Simulation summary

## InSnSb [P6<sub>3</sub>mc], -1.2% uniaxial strain along [0001]
r2SCAN+D3(BJ) results
strain-induced change in total energy: 0.450 meV per atom
uniaxial stress σ (positive in tension): -0.485 GPa

## MgCd2ZnSe4 [Pm]
r2SCAN meta-GGA results
min. optical phonon freq. at Γ (imag. as negative): 34.39 cm-1
mean clamped-ion dielectric constant: 5.724
polarization-averaged long-wavelength refractive index: 2.393

## IrPt<sub>3</sub>Rh<sub>4</sub> [R-3m]
MACE-MPA-0 (machine-learned potential) results
average volume per atom: 14.7 Å³ per atom

## Co<sub>3</sub>Pt<sub>3</sub>Ni<sub>2</sub> [Fmmm]
r2SCAN meta-GGA results
density of states within about 0.4 eV of the Fermi energy: 0.740 states/eV per atom
spin polarisation near the Fermi level: -63.73 %
highest phonon frequency at q = 0 for the cell used in the calculation: 267.0 cm-1
largest on-site spin moment: 2.189 μ_B

## ordered In<sub>0.25</sub>Al<sub>0.75</sub>P<sub>0.25</sub>Sb<sub>0.75</sub> [R3m]
HSE06 hybrid DFT results
average volume per atom: 28.4 Å³ per atom

## RbCs<sub>4</sub>AuP<sub>2</sub> [R-3m]
DFT (PBEsol) results
min. optical phonon freq. at Γ (imag. as negative): 30.08 cm-1

## CuPbBi [F-43m]
PET-OMat-S (machine-learned potential) results
average volume per atom: 26.4 Å³ per atom

## Pb5SnS6 [P-3m1]
DFT (PBEsol) results
formation energy per atom: -0.55 eV/atom

## TiNbSiC [P-6m2]
HSE06 hybrid DFT results
formation energy per atom: -0.80 eV/atom

## L11 CuNi [R-3m]
DFT-LDA results
remark: doubtful
magnetic moment per atom: 0.04 μ_B/atom

## Cu2Ga2STe3 [C2], +2% biaxial strain in the (001) plane, other dimensions held
N12 results
strain-induced change in total energy: 6.962 meV per atom
mean in-plane stress σ<sub>∥</sub> (positive = tensile): 2.403 GPa

## GdIr<sub>3</sub>Pt<sub>2</sub> [P6/mmm]
r2SCAN meta-GGA results
elastic tensor component C<sub>13</sub>: 152.9 GPa
elastic tensor component C<sub>33</sub>: 469.7 GPa
elastic tensor component C<sub>44</sub>: 105.0 GPa
largest on-site spin moment: 6.786 μ_B
isotropic Poisson ratio (VRH): 0.312
v<sub>L</sub> (polycrystal): 4.599 km/s

## Co2MnAl [P4/mmm]
DFT (PBEsol) results
bulk modulus B: 212 GPa

## BaSrZn2SiGa [P3m1]
r2SCAN meta-GGA results
ρ<sub>ab</sub> (phonon-limited, 300 K): 45.19 μΩ·cm
c-axis ρ<sub>e</sub>-ph at room temperature: 746.7 μΩ·cm
electron-phonon coupling constant λ: 0.806
conduction-electron mean free path at room temperature: 4.144 nm

## CaCuGe [P63/mmc]
DFT (PBEsol) results
density of states within about 0.2 eV of the Fermi energy: 0.721 states/eV per atom
polarization-averaged intraband plasma energy: 5.096 eV
Drude plasma frequency for light polarized in the basal plane: 4.923 eV
intraband plasma frequency ω<sub>p</sub> (E ∥ c): 5.425 eV
bulk resistivity × MFP, directional mean: 10.15 10⁻¹⁶ Ω m²
ρλ perpendicular to the c-axis: 11.99 10⁻¹⁶ Ω m²

## NiRhAl2 [P4/mmm]
HSE06 hybrid DFT results
average volume per atom: 12.6 Å³ per atom

## La<sub>2</sub>Ti<sub>4</sub>PdRh<sub>3</sub> [Amm2]
DFT (PBEsol) results
remark: doubtful: it relaxed to a cell whose proportions differ from the given one's by over 8%
density of states within about 0.4 eV of the Fermi energy: 0.873 states/eV per atom
Voigt–Reuss–Hill shear modulus: 32.76 GPa
E<sub>Hill</sub>: 90.08 GPa
highest phonon frequency at q = 0 for the cell used in the calculation: 310.7 cm-1
mixing enthalpy with respect to I4/mmm LaTi<sub>2</sub>Rh<sub>2</sub> and I4/mmm LaTi<sub>2</sub>Pd<sub>2</sub>: -10.57 meV per atom
isotropic Poisson ratio (VRH): 0.375

## HfTiMoCu [P4mm]
HSE06 hybrid DFT results
average volume per atom: 16.5 Å³ per atom

## Al<sub>2</sub>NP [P-4m2]
PBEsol+D4 results
reciprocal of the direction-averaged inverse hole effective mass: 0.477 m₀
Voigt–Reuss–Hill shear modulus: 62.05 GPa
E<sub>Hill</sub>: 160.8 GPa
elastic tensor component C<sub>11</sub>: 237.0 GPa
elastic tensor component C<sub>12</sub>: 81.45 GPa

## LaNiO<sub>4</sub> [P-1], +1% uniaxial strain along [001]
DFT (PBEsol) results
magnetic moment per atom: 0.16 μ_B/atom

## cubic BaFeO3 [Pm-3m], at 6 GPa
OFR2 results
density of states within about 0.2 eV of the Fermi energy: 0.225 states/eV per atom
spin polarisation near the Fermi level: -25.19 %
largest on-site spin moment: 2.819 μ_B

## CaZnTe<sub>2</sub> [P-31m]
r2SCAN meta-GGA results
remark: doubtful: the cell and its end members may not have kept one structure
mixing enthalpy with respect to P63/mmc CaTe and P63/mmc ZnTe: 87.20 meV per atom

## ordered Cd<sub>0.75</sub>Hg<sub>0.25</sub>S<sub>0.25</sub>Se<sub>0.75</sub> [Pm]
DFT (PBEsol) results
bulk modulus B: 54 GPa

## ordered Mg<sub>0.5</sub>Cd<sub>0.5</sub>O [R-3m]
HSE06 hybrid DFT results
calculated smallest direct gap: 3.385 eV